Calculated properties

r²SCAN gives the point defect P_Ga in GaAs (neutral) a distance from P to As (the 4 nearest As) of 2.52 Å and a stretching force constant between P and As (the 4 nearest As) of 2.8 eV/Å².